Task: estimate the PBEsol ΔSCF on r2SCAN+rVV10 geometries result for a Br atom (bonded to Si of the surface) of reacted HBr (split into Br (on Si) and H (on Ge)) on clean Si₀.₅Ge₀.₅(100)-p(2×2) with buckled dimers (adsorbed at an areal density of 0.82/nm²) (remark: its lab check passed, but had no case like this; one random arrangement of the alloy; other products may be lower).
Answer: Br 3d5/2 core ionization energy (relative to the vacuum level of the surface with no adsorbate, calibrated using one experimental peak) 74.01 eV

Q: What does RPBE ΔSCF on r2SCAN+rVV10 geometries give for a Br atom (in Br3Ti; bonded to Ti) of reacted TiBr4 (split into Br3Ti (on Ir and O) and Br (on Ir)) on Ir(111), with a quarter layer of O in fcc hollows (2×2) (coverage 0.98 per nm²) (remark: its lab check passed, but had no case like this; other products may be lower)?
A: The binding energy of the Br 3d5/2 photoemission line (zero at the Fermi level, calibrated using one measured line) is 68.09 eV.

Task: estimate the HSE06 ΔSCF on r2SCAN+rVV10 geometries result for a Br atom (bonded to Ti of the surface; accepting an H bond from O) of reacted HBr (split into Br (on Ti) and H (on O)) on chlorinated rutile TiO2(110), with 2.6 terminal Cl and 2.6 bridging Cl per nm² (coverage 0.87 per nm²) (remark: its lab check passed, but had no case like this; other products may be lower).
Answer: Br 3d5/2 core ionization energy (relative to the vacuum level of the surface with no adsorbate, calibrated using one experimental peak) 74.46 eV

Task: estimate the PBEsol ΔSCF on r2SCAN+rVV10 geometries result for a Br atom (bonded to 2 Hf of the surface) of reacted SiBr4 (split into Br3Si (on Hf and O) and Br (on Hf)) on clean m-HfO₂(-111) (adsorbed at an areal density of 0.76/nm²) (remark: its lab check passed, but had no case like this; other products may be lower).
Answer: Br 3d5/2 core ionization energy (relative to the vacuum level of the surface with no adsorbate, calibrated using one experimental peak) 73.62 eV

Task: estimate the PBEsol ΔSCF on r2SCAN+rVV10 geometries result for a Br atom (bonded to 3 Cu of the surface; one of 3 alike) of reacted SbBr3 (split into Sb (on Cu) and 3 × Br (on Cu)) on bare Cu(111) (coverage 1.14 per nm²) (remark: its lab check passed, but had no case like this; other products may be lower).
Answer: binding energy of the Br 3d5/2 photoemission line (zero at the Fermi level, calibrated using one measured line) 68.76 eV